Ag-Cu-Ti compound AgCuTi2 (P3m1) by EAM (force field) -> compression modulus 105 GPa
zinc-blende AlAs (F-43m), -1% uniaxial strain along [001] by DFT-PBEsol -> compression modulus 73 GPa [measured: unstrained AlAs (cubic, F-43m): bulk modulus = 78 GPa]
Ca2NH (R-3m) by DFT-PBEsol -> compression modulus 56 GPa
CaPd5 (P6/mmm) by PET-OMAD-S (machine-learned potential) -> compression modulus 135 GPa
BaAlSiH (Cm) by PET-OMAD-S (machine-learned potential) -> compression modulus 49 GPa
BeTe (F-43m) by DFT-PBEsol -> compression modulus 60 GPa [measured: bulk modulus = 66.8 GPa]
VZrTiN3 (I4mm) by DFT-PBEsol -> compression modulus 279 GPa
rocksalt NaI by DFT-PBEsol -> compression modulus 17 GPa [measured: bulk modulus = 15.1 GPa (rocksalt, 293 K)]